Calculated properties

Within r2SCAN, cubic MgTiAu$_2$ (Fm-3m, no. 225) is found to have a shear modulus of elasticity of 41 GPa and an elastic modulus (E) of 111 GPa.
tetragonal Pr$_5$Si$_3$ (I4/mcm, no. 140) was studied in r2SCAN, where its shear modulus of elasticity equals 32 GPa and its elastic modulus (E) equals 81 GPa.
monoclinic Ce$_4$OsIr (C2/c, no. 15) was studied in r²SCAN+rVV10, where its shear modulus of elasticity equals 20 GPa and its elastic modulus (E) equals 52 GPa.
Within r²SCAN+U, rhombohedral CaNiO$_2$ (R-3m, no. 166) is found to have a shear modulus of elasticity of 88 GPa and an elastic modulus (E) of 223 GPa.
LaMgPdSi2 (I-4m2) was studied in r2SCAN, where its shear modulus of elasticity equals 64 GPa and its elastic modulus (E) equals 158 GPa.
Within r2SCAN, monoclinic Ca$_{16}$AgSi$_7$O$_{32}$ (Cm, no. 8) is found to have a shear modulus of elasticity of 49 GPa and an elastic modulus (E) of 125 GPa.
Within r²SCAN+D4, TiTaSe (P4/nmm) is found to have a shear modulus of elasticity of 44 GPa and an elastic modulus (E) of 109 GPa.
Within r2SCAN, Ba2MgAsP (C2/m) is found to have a shear modulus of elasticity of 19 GPa and an elastic modulus (E) of 49 GPa.